{"formula": "Sr2NbRuO6", "sg": "I4/m", "xc": "DFT-PBEsol", "mass per unit volume [g/cc]": 6.258, "mean nearest-neighbour (NN) spacing [Å]": 2.109, "lattice parameter a [Å]": 5.572, "unit-cell parameter c [Å]": 7.951, "average distance from the Nb site to its 6 nearest neighbors [Å]": 1.976}